Computed values

formula & case & method & d$_{min}$(Mo_ads-Mo_surf) [Å] & shortest N–Mo bond length between adsorbate and surface [Å] & longest Mo–N bond in the adsorbed species [Å] & longest C–N bond in the adsorbed species [Å] \\
\hline
Mo(N(CH3)2)4 adsorbed on Mo(110) precovered with 3.4 C2H5 per nm² & in-plane cell area 1.75 nm² & rev-vdW-DF2 & 2.65 & 2.19 & 2.19 & 1.48 \\